When nickel monosilicide (space group #62) (isostructural with MnP, axes chosen so that b < a < c, pulled parallel to [101], only the axial stress nonzero) is calculated with r2SCAN (remark: not checked against measurements; not well converged with the k-mesh, so an early peak may not be real; the crystal gives way abruptly), the ε_eng at peak tensile stress is 3.8 %.